DFT results

crystal & space group & theory & remark & enthalpy of formation [eV per atom] \\
\hline
PbSiBi2 & R3m, no. 160 & PBEsol & - & 0.38 \\
RuPtIr2Si4 & Pm, no. 6 & SevenNet-l3i5 (machine-learned potential) & - & -0.67 \\
Al3Zr2C4 & P63/mmc, no. 194 & r²SCAN+SOC & doubtful: it includes the strain energy of another functional's geometry & -0.66 \\
Nb7TaC4N4 & C2, no. 5 & r²SCAN & - & -0.85 \\